VPd2NiGe2 (100) surface in P2_1/m, No. 11, 6.2 Å thick layer | r2SCAN+rVV10 | work function Φ 4.67 eV
orthorhombic nickel monogermanide (001) surface in Pnma, No. 62, 11.5 Å thick layer | r2SCAN | work function Φ 4.55 eV